Task: estimate the GGA-PBEsol result for the band of the bend of OH bonded to Si (mixed with the Si-O stretch of OH bonded to Si; motion of the slab's own bonds; the lower in wavenumber of 2 such; 2 modes per cell) at the reacting site after the step Hf-O-H* + HfCl4 → Hf-O-HfCl3* + HCl (earlier: HfCl4 binds at O-H and loses Cl as HCl, then H2O replaces the grafted group's Cl with OH, releasing HCl (three times)) on α-cristobalite SiO2(101) with 4.9 single silanols per nm² (1.6 nm² cell) (remark: not checked against measurements; the product may have lower forms).
Answer: IR band intensity per simulation cell (electric field along the surface normal) 45 km/mol

Q: What does rev-vdW-DF2 give for the band of the bend of OH bonded to two Al (the highest in wavenumber of 3 such; one mode per cell) at the reacting site after the step O-SiMe3* + Al2Me6 → O-Al2Me5* + SiMe4 (earlier: SiMe3(NMe2) binds at O-H and loses NMe2 as HNMe2) on (0001)-oriented α-Al₂O₃ with a hydroxylated surface (15.3 bridging OH sites/nm²) (cell area 1.4 nm²) (remark: not checked against measurements; the product may have lower forms)?
A: The IR band intensity per simulation cell (electric field along the surface normal) is 4.8 km/mol.

Task: estimate the r2SCAN+rVV10 result for the band of the symmetric Si-Cl stretch of Cl bonded to Si (mixed with the skeletal bend at Si bonded to C, two Cl and N; one mode per cell) at the reacting site after the step N-H* + Si(nPr)Cl3 → N-Si(nPr)Cl2* + HCl on β-Si₃N₄(0001) surface terminated with 6.0 NH₂ and 6.0 NH per nm² (cell area 1.5 nm²) (remark: not checked against measurements; the product may have lower forms; less sure, as it couples to atoms that were held).
Answer: IR band intensity per simulation cell (electric field along the surface normal) 12 km/mol